Computed values

Crystal; Space group; Case; Theory; Remark; Isotropic ²⁷Al HFCC [MHz]; b(²⁷Al) = (A_∥ − A_iso)/2 [MHz]
α-Al2O3; R-3c; interstitial H next to interstitial H, charge +1, spin 1/2, about C1 symmetry, nucleus: Al with 6 O at 1.90 to 1.93 Å and 1 H at 1.98 Å, 1.98 Å from the atom with the most spin; DD-PBE0 on HSE06 geometries; "this charge is never the stable one; the isotropic part lacks core polarization"; -23.4; 1.22
AlN (aluminium nitride); -; Al vacancy defect (Vac_Al), charge -1, spin 1, about Cs symmetry, nucleus: Al with 4 N at 1.87 to 1.89 Å, 1.87 Å from the atom with the most spin, mean of 2 alike; HSE06; the isotropic part lacks core polarization; -14.3; 0.58